crystal & case & theory & remark & quadrupole coupling C_Q of ⁶⁷Zn [MHz] & field-gradient asymmetry η \\
\hline
InGaZnO$_4$ in the amorphous phase & Zn atom (bonded to 4 O at 1.93 to 2.09 Å), quenched sample no. 7, free of defects & r²SCAN & such values missed their lab check; a learned potential made the glass & 17.4 & 0.75 \\